According to HISS+SOC, the (110) surface plane of ordered Ba$_{0.5}$Sr$_{0.25}$Ca$_{0.25}$ in No. 99 (10.1 Å film) has a computed bandgap of 0.00 eV.

At the r2SCAN+D4 level, O$_{i}^{×}$ in BaCuN in No. 2 (36-atom cell) shows a computed occupied-unoccupied gap of 0.000 eV.

At the sX-LDA level, the (110) surface plane of IrRhAl$_2$ in No. 225 (6.3 Å film) (remark: doubtful: it includes the strain energy of another functional's geometry) shows a surface energy of 2.21 J/m^2.

According to PBEsol, the (11$\bar{2}$0) surface plane of CaCdPH in No. 186 (10.5 Å film) has an electron affinity of 3.05 eV.

At the PBEsol level, In$_{Mg}$ in Mg$_2$Ga in No. 194 (1 in 36) (remark: doubtful) shows a ΔE$_{sub}$ of -0.15 eV.

According to HSE06, the (100) surface of Ca3Ag2 in P4/mbm (16.0 Å film) has a computed bandgap of 0.00 eV.

According to r²SCAN, C$_{i}^{×}$ in HfPd$_{14}$Al in No. 123 (32-atom cell) has a maximum host-atom displacement of 0.065 angstrom.

At the r²SCAN level, Xe$_{i}^{×}$ in CsCdVCl$_6$ in No. 149 (27-atom cell) shows a maximum host-atom displacement of 0.326 angstrom.

At the BEEF-vdW level, the (100) surface plane of Ba$_2$HfSe$_4$ in No. 139 (12.8 Å film) shows a valence band maximum below the vacuum level of 4.66 eV.

At the TASK level, Cl$_{Te}$ in a sheet of Si$_2$Te (1 in 8) (remark: doubtful) shows an E$_{vac}$ − E$_F$ of 3.74 eV.

At the PBEsol level, Vac$_{Pt}^{×}$ (next to 10 Ag and 2 Pt) in Pt$_2$Ag$_3$ in No. 10 (40-atom cell) shows a mean density of states in a window of roughly ±0.4 eV centred on E$_F$ of 0.487 states/eV per atom.

At the PBEsol level, Th5Pb4 in P63/mcm shows a mean density of states in a window of roughly ±0.4 eV centred on E$_F$ of 0.900 states/eV per atom.

According to HSE06, TiNbPd14 in Cmmm (remark: doubtful) has a mean density of states in a window of roughly ±0.4 eV centred on E$_F$ of 0.369 states/eV per atom.

According to MACE-MPA-0 (machine-learned potential), Vac$_{Rh}^{×}$ (next to 8 Rh and 4 Ru) in RuRh$_5$Pd$_2$ in No. 139 (32-atom cell, from the pure elements) has an E$_{form}$ of 1.99 eV.

According to r²SCAN, the (10-10) surface of LaScNi2Sn2 in P-3m1 (15.3 Å film) has a mean density of states in a window of roughly ±0.2 eV centred on E$_F$ of 0.639 states/eV per atom.

At the HSE06 level, Vac$_{C}^{×}$ (site 3 of 3) in SnSi$_5$C$_3$Ge$_3$ in No. 25 (48-atom cell) shows a mean density of states in a window of roughly ±0.4 eV centred on E$_F$ of 0.112 states/eV per atom.

According to HISS, the (010) surface of WIrRh in P21/m (10.8 Å film) has a computed bandgap of 0.00 eV.

According to PBEsol, Mg$_{Ti}$ in ramsdellite-type titanium(IV) oxide (1 in 8) has a cell spin magnetic moment of 2 Bohr magnetons and a highest spin magnetic moment among all atomic sites of 0.486 Bohr magnetons.

At the r2SCAN-L level, Vac$_{Ga}^{×}$ in Zr$_4$GaC$_2$ in No. 63 (42-atom cell, from the pure elements) (remark: doubtful: it includes the strain energy of another functional's geometry) shows an E$_{form}$ of 2.68 eV.

According to PBEsol, the (101) surface plane of magnesium monosulfide (MgS) in No. 136 (10.5 Å film) has an electron affinity of 3.25 eV.

According to SCAN, a nanosheet of carborundum (SiC) has an electron affinity of 2.36 eV.

At the HSE06 level, the (100) surface plane of Co$_3$Ni$_8$ in No. 12 (11.3 Å film) shows an E$_{vac}$ − E$_F$ of 4.12 eV.

At the PBEsol level, Al$_{B}$ in GdRu$_3$B$_2$ in No. 191 (1 in 12) shows a mean density of states in a window of roughly ±0.4 eV centred on E$_F$ of 0.706 states/eV per atom, a degree of spin polarisation around E$_F$ of 5.22 %, a cell spin magnetic moment of 40.54 Bohr magnetons and a highest spin magnetic moment among all atomic sites of 7.017 Bohr magnetons.

At the SCAN+rVV10 level, Na3PuO4 in Fmmm shows a highest spin magnetic moment among all atomic sites of 3.323 Bohr magnetons.